Simulation summary

Q: What does a mean-field microkinetic model on optB88-vdW//rev-vdW-DF2 (worse than guessing on published processes) give for thermal ALD of CoSi on Co/Si-terminated CoSi(100) from Co(iPr-dad)2, then Si2Cl6, then H2 (doses: 10 Pa for 2 s then 100 Pa for 10 s then 100 Pa for 10 s, with 5 s purges, iPr-dad: 1,4-diisopropyl-1,4-diazabutadiene) (remark: this model missed its lab check; growth from the precursor alone may be false; the model has no sink for the precursor's carbon, so any that stays limits growth; some by-products' volatility is assumed; self-limited growth, off the film's composition)?
A: The net growth per cycle (GPC) of Co at 300 °C is 1.4 atoms/nm², the net growth per cycle (GPC) of Si at 300 °C is 0.87 atoms/nm², the net growth per cycle (GPC) of Co at 400 °C is 1.4 atoms/nm² and the net growth per cycle (GPC) of Si at 400 °C is 0.42 atoms/nm².

Q: What does a mean-field microkinetic model on rev-vdW-DF2 (worse than guessing on published processes) give for three-step thermal ALD of CoSi₂ with Co₂(CO)₈, SiH₄ and H₂ pulses, in that order, on Si-terminated CoSi₂(111) (doses: 10 Pa for 2 s then 100 Pa for 10 s then 100 Pa for 10 s, with 5 s purges) (remark: this model missed its lab check; growth from the precursor alone may be false; the model has no sink for the precursor's carbon, so any that stays limits growth; unlimited, CVD-like growth from an endless supply of gas, with solid C favoured)?
A: The net growth per cycle (GPC) of Co at 400 °C is 13 atoms/nm² and the net growth per cycle (GPC) of Si at 400 °C is 26 atoms/nm².